{"formula": "α-cristobalite SiO2(101) with 4.9 Si-CH3 per nm²", "case": "etch step (*O)3Si(CH3) + HF(g) → (*O)3SiF + CH4(g) (HF replacing CH3), A = 1.63 nm² per surface cell", "xc": "RPBE//r²SCAN+rVV10", "remark": "r2SCAN+rVV10 missed its lab check on barriers", "intrinsic activation energy (relative to the adsorbed reactant) [eV]": 2.08, "transition-state energy vs. reactants at infinite separation [eV]": 1.88, "reverse activation energy from the adsorbed products [eV]": 3.49}
{"formula": "bare monoclinic HfO2(-111)", "case": "ligand transfer O* + SO2Cl2 → O-SO2Cl* + Cl*, which hands Cl to a top Hf atom (originally bonded to 6 O), 1.31 nm² cell", "xc": "ωB97M-V//r²SCAN+rVV10", "remark": "not checked against measurements; the barrier may be largely the molecule's release from another site; the ligand ends on another atom", "intrinsic activation energy (relative to the adsorbed reactant) [eV]": 0.46, "transition-state energy vs. reactants at infinite separation [eV]": -0.64, "E_a,rev [eV]": 2.10, "overall energy barrier (largest energy rise from any state to any later state) [eV]": 0.46}
{"formula": "H-terminated Si(110) (one H per surface Si atom)", "case": "etch step (*Si)(*SiH)2SiH + MeOH(g) → (*Si)(*SiH)2Si(OCH3) + H2(g) (MeOH replacing H), 1.25 nm² slab model", "xc": "HSE06-D3(BJ)//r²SCAN+rVV10 with a ωB97M-V cluster correction", "remark": "r2SCAN+rVV10 missed its lab check on barriers", "energy barrier from the adsorbed reactants to the transition state [eV]": 1.70, "relative TS energy (separated reactants = 0) [eV]": 1.47, "reverse activation energy relative to the adsorbed products [eV]": 2.18, "overall activation energy (maximum energy rise from any state to any later state, desorption included) [eV]": 1.70}
{"formula": "β-Si3N4(0001) with 6.0 Si-H and 6.0 NH per nm²", "case": "etch step (*N)2(*NH)SiH + HF(g) + H2O(g) → (*N)2(*NH)SiF + H2(g) + H2O(g) (HF replacing H, with H2O as the proton's relay), A = 1.50 nm² per surface cell", "xc": "rev-vdW-DF2//r²SCAN+rVV10", "remark": "r2SCAN+rVV10 missed its lab check on barriers", "intrinsic activation energy (relative to the adsorbed reactant) [eV]": 1.56, "transition-state energy vs. reactants at infinite separation [eV]": 0.66, "reverse activation energy from the adsorbed products [eV]": 2.50}
{"formula": "bare Ru(0001)", "case": "reaction C2F3O2* → C2F3O* + O* at a full inhibitor layer of CF3COOH (bound by CF3COOH → C2O2F3* + ½ H2; 6.3 per nm²), 1.57 nm² cell", "xc": "RPBE//r²SCAN+rVV10", "remark": "r2SCAN+rVV10 missed its lab check on layers' densities and losses", "activation energy [eV]": 1.57}
{"formula": "Si0.5Ge0.5(100)-(2×1), with one H on each dimer atom", "case": "etch step (*Ge)(*GeH)(*Si)SiH + HF(g) + H2O(g) → (*Ge)(*GeH)(*Si)SiF + H2(g) + H2O(g) (HF replacing H, with H2O as the proton's relay), at a site where one Si atom starts bonded to H at 1.49, Si at 2.36, Ge at 2.40, Ge at 2.45 Å, 1.22 nm² cell", "xc": "HSE06-D3(BJ)//r²SCAN+rVV10", "remark": "r2SCAN+rVV10 missed its lab check on barriers; one random arrangement of the alloy", "intrinsic activation energy (relative to the adsorbed reactant) [eV]": 1.13, "transition-state energy vs. reactants at infinite separation [eV]": 0.45, "reverse activation energy from the adsorbed products [eV]": 1.68, "overall energy barrier, desorption included (largest energy rise from any state to any later state) [eV]": 1.13}